HSE06 ΔSCF on r2SCAN+rVV10 geometries predicts that a surface O atom (bonded to H and 2 Zn; accepting an H bond from O; 0.2 Å above the adsorbate-free surface's top heavy atom) beside intact adsorbed SiHCl3 on hydroxylated wz-ZnO(0001) (5.6 μ-OH nm⁻²) (coverage 0.92 per nm²) (remark: its lab check passed, but had no case like this; the slab has an unscreened polarization field; the slab's own field lowers the top's lines by roughly 0.2 eV against the substrate's; at best metastable, as a reacted form is lower; a bond of the surface opens) has a binding energy E_b of the oxygen 1s level with respect to the vacuum level of the surface without adsorbates (calibrated to one measured line) of 534.68 eV and a ΔBE(O 1s) vs. the substrate peak of 1.57 eV.
RPBE ΔSCF on r2SCAN+rVV10 geometries predicts that an O atom (bonded to C and Ir; one of 3 alike) of intact adsorbed Ir(acac)3 on bare (111)-oriented iridium surface (coverage 0.63 per nm²) (remark: its lab check passed, but had no case like this; a charge-transfer final state, so the main line may lie higher) has an O 1s core-level binding energy (CLBE, Fermi-level reference, aligned to one measured peak) of 531.88 eV.
PBEsol ΔSCF on r2SCAN+rVV10 geometries gives an O atom (bonded to C, and to Zr of the surface) of intact adsorbed butanal on hydroxylated (-111) surface of monoclinic ZrO2 with 4.5 bridging OH groups per nm² (coverage 0.75 per nm²) (remark: its lab check passed, but had no case like this; a bond of the surface opens) a binding energy E_b of the oxygen 1s level with respect to the vacuum level of the surface without adsorbates (calibrated to one measured line) of 535.50 eV and a ΔBE(O 1s) vs. the substrate peak of 0.67 eV.
r2SCAN ΔSCF on r2SCAN+rVV10 geometries gives an O atom (bonded to Ti of the surface) of adsorbed atomic O on NH-terminated TiN(111) (1 ML of NH on the sites of the next N layer) (coverage 1.08 per nm²) (remark: its lab check passed, but had no case like this; an idealized termination; a bond of the surface opens) an O 1s core-level binding energy (CLBE, Fermi-level reference, aligned to one measured peak) of 529.06 eV.
r2SCAN ΔSCF on r2SCAN+rVV10 geometries gives an O atom (bonded to Mo) of intact adsorbed MoOCl4 on bare Ge(100), with buckled dimers (p(2×2)) (coverage 0.78 per nm²) (remark: its lab check passed, but had no case like this; at best metastable, as a reacted form is lower; less sure, as electrons probably drifted into a level that the hole pulls down) a binding energy E_b of the oxygen 1s level with respect to the vacuum level of the surface without adsorbates (calibrated to one measured line) of 536.57 eV.
r2SCAN ΔSCF on r2SCAN+rVV10 geometries gives a surface O atom (bonded to H and 2 Hf, and to Hf of the adsorbate; donating an H bond to O; 0.5 Å below the adsorbate-free surface's top heavy atom) beside intact adsorbed HfCl4 on hydroxylated monoclinic HfO2(001), with 7.6 bridging OH per nm² (coverage 0.95 per nm²) (remark: its lab check passed, but had no case like this; partly dissociated, with a bond stretched by over 18%) a binding energy E_b of the oxygen 1s level with respect to the vacuum level of the surface without adsorbates (calibrated to one measured line) of 536.69 eV, a ΔBE(O 1s) vs. the substrate peak of 1.38 eV, an initial-state contribution to the substrate-referenced oxygen 1s binding-energy shift of 0.63 eV and a final-state component of the O 1s CLS (referenced to the substrate line) of 0.75 eV.
HSE06 ΔSCF on r2SCAN+rVV10 geometries predicts that a surface O atom (bonded to H and Si, and to Al of the adsorbate; 0.1 Å below the adsorbate-free surface's top heavy atom) beside the adsorbed product of the step O-AlEt2* → O-AlHEt* + CH2=CH2 (earlier: AlEt3 monomer binds at O-H and loses Et as C2H6) on OH-terminated α-cristobalite SiO2(101) bearing 4.9 single Si–OH groups per square nanometer (coverage 0.61 per nm²) (remark: its lab check passed, but had no case like this; the product may have lower forms) has a binding energy E_b of the oxygen 1s level with respect to the vacuum level of the surface without adsorbates (calibrated to one measured line) of 539.96 eV and a ΔBE(O 1s) vs. the substrate peak of 2.01 eV.
r2SCAN ΔSCF predicts that an O atom (bonded to 2 Hf at 2.05 to 2.14 Å and 1 Ti at 2.06 Å; 2.8 Å from the defect's centre; 2.1 Å into the amorphous HfO2 from the electrode's outer plane) at an N vacancy (in the electrode's outer plane against the amorphous HfO2) in a stack of amorphous HfO2 and amorphous SiO2 between TiN(001) electrodes with 1.7 more O per nm² (remark: atoms' shifts narrowly missed their lab check; one small model of the interface; the stack has a lower, rebuilt form; the oxide's binding energies are probably too high) has an O 1s XPS peak position in binding energy (E_F = 0, calibrated to one measured peak) of 530.65 eV.
PBEsol ΔSCF on r2SCAN+rVV10 geometries gives an O atom (bonded to C and Al; accepting an H bond from N) of intact adsorbed AlMe2(OiPr) on Si(100)-(2×1), with one NH2 and one H on each dimer, and every NH2 on the same side of the row (coverage 0.85 per nm²) (remark: its lab check passed, but had no case like this) a binding energy E_b of the oxygen 1s level with respect to the vacuum level of the surface without adsorbates (calibrated to one measured line) of 534.77 eV.
r2SCAN ΔSCF on r2SCAN+rVV10 geometries predicts that a surface O atom (bonded to 3 In, and to Si of the adsorbate; 0.2 Å above the adsorbate-free surface's top heavy atom) beside reacted SiF4 (split into F3Si (on O) and F (on In)) on bare bixbyite In2O3(111) (coverage 0.56 per nm²) (remark: its lab check passed, but had no case like this; other products may be lower) has a binding energy E_b of the oxygen 1s level with respect to the vacuum level of the surface without adsorbates (calibrated to one measured line) of 536.78 eV, a ΔBE(O 1s) vs. the substrate peak of 1.84 eV, an initial-state contribution to the substrate-referenced oxygen 1s binding-energy shift of 0.78 eV and a final-state component of the O 1s CLS (referenced to the substrate line) of 1.06 eV.
RPBE ΔSCF on r2SCAN+rVV10 geometries gives an O atom (in Cl2OW; bonded to W, and to Rh of the surface) of reacted WOCl4 (split into Cl2OW (on Rh) and 2 × Cl (on Rh)) on bare Rh(111) (coverage 1.01 per nm²) (remark: its lab check passed, but had no case like this; other products may be lower) an O 1s core-level binding energy (CLBE, Fermi-level reference, aligned to one measured peak) of 530.33 eV.
HSE06 ΔSCF on r2SCAN+rVV10 geometries predicts that a surface O atom (bonded to 2 La, and to Hf of the adsorbate; accepting an H bond from O; 0.1 Å above the adsorbate-free surface's top heavy atom) beside the adsorbed product of the step O-H* + O-Hf(C5H5)(NMe2)2* → (O)2Hf(C5H5)(NMe2)* + HNMe2 (earlier: HfCp(NMe2)3 binds at O-H and loses NMe2 as HNMe2) on hydroxyl-terminated hexagonal La2O3(0001) with a surface OH density of 10.0 nm⁻² (coverage 0.83 per nm²) (remark: its lab check passed, but had no case like this; one of several forms of this termination; the surface is metastable, as it has a lower form; the product may have lower forms; a little less sure, as it converged slowly) has a binding energy E_b of the oxygen 1s level with respect to the vacuum level of the surface without adsorbates (calibrated to one measured line) of 533.05 eV.
HSE06 ΔSCF on r2SCAN+rVV10 geometries predicts that a surface O atom (bonded to 5 Al; 2.2 Å below the adsorbate-free surface's top heavy atom) beside the adsorbed product of the step CCTBA → CO* + C11H10Co2O5* (CCTBA dissociates at its Co-C bond) on bare (0001) surface of α-Al2O3 (coverage 0.73 per nm²) (remark: its lab check passed, but had no case like this; the product may have lower forms) has a binding energy E_b of the oxygen 1s level with respect to the vacuum level of the surface without adsorbates (calibrated to one measured line) of 535.55 eV and a ΔBE(O 1s) vs. the substrate peak of 0.31 eV.
PBEsol ΔSCF on r2SCAN+rVV10 geometries predicts that an O atom (bonded to C and Ti) of intact adsorbed Ti(OMe)4 on clean CoSi2(111) surface with Si–Co–Si trilayer termination (coverage 0.91 per nm²) (remark: its lab check passed, but had no case like this; the hole is probably overscreened in this small cell) has an O 1s core-level binding energy (CLBE, Fermi-level reference, aligned to one measured peak) of 531.72 eV.
r2SCAN ΔSCF on r2SCAN+rVV10 geometries predicts that a surface O atom (bonded to 3 Cu, and to Al of the adsorbate; 0.4 Å below the adsorbate-free surface's top heavy atom) beside reacted AlMe2(OiPr) (split into C4H10AlO (on Cu and O) and CH3 (on O)) on clean Cu2O(111) surface (coverage 0.81 per nm²) (remark: its lab check passed, but had no case like this; another termination may be more stable; the surface is metastable, as it has a lower form; includes a rearrangement of the slab; other products may be lower) has a binding energy E_b of the oxygen 1s level with respect to the vacuum level of the surface without adsorbates (calibrated to one measured line) of 535.85 eV, a ΔBE(O 1s) vs. the substrate peak of 0.12 eV, an initial-state contribution to the substrate-referenced oxygen 1s binding-energy shift of -0.32 eV and a final-state component of the O 1s CLS (referenced to the substrate line) of 0.44 eV.
r2SCAN ΔSCF on r2SCAN+rVV10 geometries gives a surface O atom (bonded to Si; accepting an H bond from N; 0.1 Å above the adsorbate-free surface's top heavy atom) beside reacted Sn(NMe2)4 (turned into C8H26N4Sn (with H2 from the slab, on Ge)) on Si0.5Ge0.5(100) with all dimers as OH–Si–Ge–H, alternating in orientation along the row (coverage 0.82 per nm²) (remark: its lab check passed, but had no case like this; one random arrangement of the alloy; other products may be lower) a binding energy E_b of the oxygen 1s level with respect to the vacuum level of the surface without adsorbates (calibrated to one measured line) of 533.16 eV.
LAK ΔSCF on r2SCAN geometries predicts that an O atom (bonded to 1 Hf at 2.07 Å and 3 Ti at 2.09 to 2.34 Å; 2.9 Å from the defect's centre; 1.3 Å outside the electrode's outer plane that the polarization points towards) at Cl on N's site (0.9 Å into the electrode from the electrode's outer plane that the polarization points towards) in a stack of TiN(111)/orthorhombic Hf0.5Zr0.5O2/TiN(111) stack with 5.6 additional O atoms per nm² (remark: atoms' shifts narrowly missed their lab check; one small model of the interface; the oxide has a head-to-head domain wall; the oxide's binding energies are probably too high) has an O 1s XPS peak position in binding energy (E_F = 0, calibrated to one measured peak) of 531.39 eV.
r2SCAN ΔSCF on r2SCAN+rVV10 geometries predicts that an O atom (in C2H7O3Ti; bonded to C and Ti, and to Ti of the surface) of the adsorbed product of the step O-Ti(OMe)3* + H2O → O-Ti(OH)(OMe)2* + MeOH (earlier: Ti(OMe)4 monomer binds at O-H and loses OMe as MeOH) on hydroxylated (001) surface of anatase TiO2 with 4.7 terminal OH groups per nm² (coverage 0.78 per nm²) (remark: its lab check passed, but had no case like this; the real surface's full reconstruction is left out; the product may have lower forms) has a binding energy E_b of the oxygen 1s level with respect to the vacuum level of the surface without adsorbates (calibrated to one measured line) of 537.24 eV, a ΔBE(O 1s) vs. the substrate peak of 1.59 eV, an initial-state contribution to the substrate-referenced oxygen 1s binding-energy shift of 0.53 eV and a final-state component of the O 1s CLS (referenced to the substrate line) of 1.06 eV.
r2SCAN ΔSCF on r2SCAN+rVV10 geometries gives an O atom (in C12H10Co2O6; bonded to C, and to 2 Mo of the surface) of reacted dicobalt hexacarbonyl tert-butylacetylene (rearranged) on Mo(110) surface with a 1/2 ML (2×1) oxygen overlayer in threefold sites (coverage 0.55 per nm²) (remark: its lab check passed, but had no case like this; other products may be lower) an O 1s core-level binding energy (CLBE, Fermi-level reference, aligned to one measured peak) of 531.51 eV.
PBEsol ΔSCF on r2SCAN geometries predicts that an O atom (bonded to 1 Si at 1.61 Å and 2 Al at 1.83 to 1.97 Å; bonded to the added Si; 3.8 Å into the amorphous Al2O3 from the electrode's outer plane) at Si on Al's site (3.1 Å into the amorphous Al2O3 from the electrode's outer plane) in a stack of amorphous Al2O3 sandwiched between W(110) electrodes with 6.2 additional O atoms/nm² (remark: atoms' shifts narrowly missed their lab check; one small model of the interface; the stack has a lower, rebuilt form; includes a wider rearrangement of the stack; the oxide's binding energies are probably too high) has an O 1s XPS peak position in binding energy (E_F = 0, calibrated to one measured peak) of 532.90 eV.
HSE06 ΔSCF on r2SCAN+rVV10 geometries gives a surface O atom (bonded to 2 H and Ga; donating an H bond to O; 0.1 Å below the adsorbate-free surface's top heavy atom) beside reacted acetylacetone (enol) (split into C5H7O2 (on Ga) and H (on O)) on hydroxylated β-Ga2O3(010), with 5.8 terminal OH and 5.8 bridging OH per nm² (coverage 0.73 per nm²) (remark: its lab check passed, but had no case like this; other products may be lower) a binding energy E_b of the oxygen 1s level with respect to the vacuum level of the surface without adsorbates (calibrated to one measured line) of 538.78 eV and a ΔBE(O 1s) vs. the substrate peak of 3.02 eV.
PBEsol ΔSCF on r2SCAN+rVV10 geometries predicts that an O atom (bonded to H and C, and to Mg of the surface; donating an H bond to O) of intact adsorbed hexafluoroacetylacetone (enol) on bare MgO(100) (coverage 0.71 per nm²) (remark: its lab check passed, but had no case like this; at best metastable, as a reacted form is lower; a bond of the surface opens) has a binding energy E_b of the oxygen 1s level with respect to the vacuum level of the surface without adsorbates (calibrated to one measured line) of 536.95 eV and a ΔBE(O 1s) vs. the substrate peak of 2.91 eV.
r2SCAN ΔSCF on r2SCAN+rVV10 geometries predicts that a surface O atom (bonded to Ga and In, and to Sn of the adsorbate; 0.4 Å below the adsorbate-free surface's top heavy atom) beside the adsorbed product of the step O-Sn(iPr)(NMe2)2* + H2O → O-Sn(iPr)(NMe2)(OH)* + HNMe2 (earlier: Sn(iPr)(NMe2)3 binds at O-H and loses NMe2 as HNMe2) on amorphous InGaZnO4 with 6.9 OH per nm² (coverage 0.86 per nm²) (remark: its lab check passed, but had no case like this; one small patch, and a learned potential made the glass; the surface is metastable, as it has a lower form; the product may have lower forms) has a binding energy E_b of the oxygen 1s level with respect to the vacuum level of the surface without adsorbates (calibrated to one measured line) of 534.86 eV, a ΔBE(O 1s) vs. the substrate peak of 0.31 eV, an initial-state contribution to the substrate-referenced oxygen 1s binding-energy shift of 0.09 eV and a final-state component of the O 1s CLS (referenced to the substrate line) of 0.22 eV.
RPBE ΔSCF on r2SCAN+rVV10 geometries predicts that an O atom (bonded to Ru) of intact adsorbed RuO4 on bare Pd(111) (coverage 0.95 per nm²) (remark: its lab check passed, but had no case like this; a charge-transfer final state, so the main line may lie higher) has an O 1s core-level binding energy (CLBE, Fermi-level reference, aligned to one measured peak) of 529.09 eV.